Simulation summary

Calculations on a sheet of SnGeS4 [I41/a] (1 layer) with LDA yield an electron effective mass m* of 0.30 m_e.

Calculations on the (11-20) surface of GaAlAsSb [P3m1] (4.2 Å film) with PBE yield an average nearest-neighbor distance of 2.489 Å, a vertical distance between the film's topmost and bottommost nuclei of 2.918 Å and a minimum atomic pair distance r_min of 2.439 Å.

With PBE, we obtain for the (100) surface of VO2(R) (film thickness 6.8 Å) (remark: doubtful: it includes the strain energy of another functional's geometry) a specific surface energy of 0.67 J/m2.

With PBEsol, we obtain for the (110) surface of TaRu2Al [#123] (film thickness 8.7 Å) an average nearest-neighbor distance of 2.588 Å, a vertical distance between the film's topmost and bottommost nuclei of 6.713 Å and a minimum atomic pair distance r_min of 2.538 Å.

Calculations on CoAl5 [P2/m] (under +2% of biaxial strain in the (001) plane ({111} on the underlying cubic axes)) with PBEsol yield a density of states within about 0.4 eV of the Fermi energy of 0.426 states/eV per atom.

With PBEsol, we obtain for MnP-type IrSi a density of states within about 0.4 eV of the Fermi energy of 0.374 states/eV per atom.

Calculations on the (110) surface of Fe2Ni [#139] (film thickness 3.5 Å) with PBEsol yield a specific surface energy of 2.69 J/m2.

Calculations on SiGeCO6 [P2] with LDA (remark: doubtful) yield a hole effective mass (harmonic mean over directions) of 1.621 m_e.

With PBE, we obtain for Al6As5P [#157] a calculated energy gap of 1.78 eV.

Calculations on Cu2SeSO8 [#38] with PBE (remark: doubtful: it includes the strain energy of another functional's geometry) yield an excess enthalpy over a mechanical mixture of Cmcm CuSeO4 and Cmcm CuSO4 of 5.046 meV per atom.

With PBEsol, we obtain for the (001) surface of FeTi2S4 [#12] (film thickness 10.1 Å) an average nearest-neighbor distance of 2.269 Å, a vertical distance between the film's topmost and bottommost nuclei of 9.554 Å and a minimum atomic pair distance r_min of 2.214 Å.

Calculations on a neutral indium monovacancy (V(In)) (next to 4 As) in In2AlAs2Sb [#156] (24-site supercell) with PBEsol yield a mean radial shift ⟨Δr⟩ of the defect's first neighbours (negative if inward) of -0.334 Å and a maximum host-atom displacement of 0.378 Å.

With optB88-vdW, we obtain for the (001) surface of In3GaBi4 [#121] (film thickness 9.8 Å) a calculated energy gap of 0.00 eV.

With PET-OMat-S (machine-learned potential), we obtain for SnGeSi2C4 [#6] a volume per atom of 12.3 Å³ per atom.

With vdW-DF-cx, we obtain for In substituting for Cd in LiCdC12 [P6/mmm] (1 in 4) (remark: doubtful: it includes the strain energy of another functional's geometry) a substitutional energy of -0.10 eV.

With revTPSS, we obtain for the (11-20) surface of Sn2GeSeTe2 [P3m1] (8.5 Å film) an IP of 4.61 eV.

Calculations on a neutral sulfur monovacancy (V(S)) in 2H-WS2 (biaxially strained by +2.4% in the (0001) plane, cell of 24 atoms) with PBE+D3(BJ) yield a mean radial shift ⟨Δr⟩ of the defect's first neighbours (negative if inward) of -0.038 Å and a maximum host-atom displacement of 0.042 Å.

With rVV10, we obtain for a hafnium substitutional on niobium (Hf(Nb)) (next to 3 C) in Nb4CN [#11] (12.5% Hf doping) a density of states within about 0.4 eV of the Fermi energy of 0.442 states/eV per atom.

With PBEsol, we obtain for the (010) surface of Si2C [C2221] (11.0 Å film) (remark: doubtful: it includes the strain energy of another functional's geometry) a specific surface energy of 1.61 J/m2.

With PBE, we obtain for the (110) surface of zinc blende AlAs (film thickness 22.3 Å) a specific surface energy of 0.71 J/m2.

With PBEsol, we obtain for the (001) surface of NaCl-type YSb (film thickness 15.3 Å) an E_vac − E_F of 4.23 eV.

With r2SCAN+rVV10, we obtain for the (11-20) surface of ferroelectric LiTaO3 [R3c] (7.8 Å film) a specific surface energy of 1.74 J/m2.

Calculations on a neutral tin monovacancy (V(Sn)) (site 2 of 2) in Sn4Ge2HfSiO16 [#69] (24-site supercell) with PBE yield a calculated maximum bandgap in the neighbourhood of the Fermi energy of 1.357 eV and a calculated ε(lowest unoccupied) − ε(highest occupied) of 0.000 eV.

With rev-vdW-DF2, we obtain for alpha-SnSe [Pnma] a formation energy from the elements of -0.47 eV/atom. As measured, SnSe (Pnma) has a formation enthalpy of -88.6 kJ/mol, or -0.459 eV/atom.

With PBE, we obtain for the (0001) surface of Li3Bi [#194] (film thickness 17.0 Å) a specific surface energy of 0.32 J/m2.

With PBEsol, we obtain for the (001) surface of PdSeS [P21/c] (11.6 Å film) a specific surface energy of 0.61 J/m2.

With PBE0@PBE, we obtain for K3SbS4 [#217] a calculated energy gap of 4.05 eV.

Calculations on the (110) surface of CoCuAl [F-43m] (9.8 Å film) with PBEsol (remark: doubtful: the cells may differ in a second way, such as a distortion that only some of them made, so their differences needn't come from the stated change) yield a net spin moment of 0.31 μ_B/atom.

Calculations on the (110) surface of zinc blende GaAs (film thickness 8.0 Å) with rev-vdW-DF2 yield a calculated energy gap of 0.93 eV. In experiments on bulk GaAs (sphalerite, F-43m), the band gap is 1.42 eV (298 K).

Calculations on the (110) surface of MgO [F-43m] (6.5 Å film) with HSE06@PBE yield an IP of 6.93 eV. Experimentally, MgO (Fm-3m) has an ionisation energy of 6.7 eV (MIES).

With PET-OMat-S (machine-learned potential), we obtain for S substituting for P in Au2PbP2 [Cmcm] (1 in 12) a substitutional energy of 0.98 eV.

Calculations on BaSi [#63] with LDA yield an electronic density of states at the Fermi level N(E_F) of 0.390 states/eV per atom.